RPBE//r²SCAN+rVV10 run on H-passivated Ge(111), one H per top Ge, with 1.6 nm⁻² O added by adsorption, reaction O(g) → O(surface), 1.25 nm² surface cell (remark: r2SCAN+rVV10 missed its lab check on metals) finished: average reaction energy from zero to this coverage = -5.18 eV
binary-encounter-Bethe (BEB) theory on G0W0 levels//ωB97X-D3(BJ) run on gaseous Ru(acac)2(CO)2, name: bis(acetylacetonato)dicarbonylruthenium (remark: not checked against measurements) finished: peak total electron-impact ionisation cross-section = 44.6 Å², electron energy at which the ionization cross section peaks = 80 eV
optB88-vdW//rev-vdW-DF2 run on Si2H6_ads → 2 SiH3_ads on Ru(0001) (initial acac coverage 1.9 nm⁻²), 1.59 nm² cell, acac: acetylacetonate (remark: the same calculation in rev-vdW-DF2 missed its lab check on clean surfaces' barriers; the barrier may be too high, as the path starts above the reactants' lowest state; an earlier saddle may be higher) finished: TS energy vs. gas-phase reactant = -3.40 eV
DD-PBE0 on HSE06 geometries run on tetragonal germania, substitutional Cu on the Ge site (Cu(Ge)), charge -2, spin 1/2, about C2h symmetry, nucleus: Cu with 6 O at 1.95 to 2.05 Å, part of the defect and with the most spin (remark: transition-metal guests' couplings missed their lab check; the orbital term is left out, and may be large) finished: anisotropic part (A∥ − A_iso)/2 of the ⁶³Cu hyperfine interaction = 277 MHz